First-principles data

## ZnCuCa in C2/m
r²SCAN results
mean Bader charge on calcium atoms: 1.34 e
mean Bader charge on copper atoms: -0.80 e
mean Bader charge on zinc atoms: -0.55 e

## ZrCu₂Tl₂Se₄ in C2/m
r2SCAN shifted to the HSE06 gap results
calculated absorption onset energy minus bandgap: 0.03 eV
threshold energy for direct absorption of 10 per micrometer: 2.07 eV
589 nm absorption coefficient due to k-conserving transitions: 13 per μm
theoretical maximum power conversion efficiency of a 0.5 μm thick solar cell from direct absorption: 23.1 %